DFT results

Mg3Zr4 [I4/mmm], (001) surface, 16.9 Å film / LDA / DOS near EF (about ±0.2 eV): 1.074 states/eV per atom
hexagonal RuNi2Cu [P-6m2, no. 187], neutral Ru vacancy, 36-atom supercell, referenced to the pure elements / PET-OMat-S (machine-learned potential) / formation energy E_f: 1.2 eV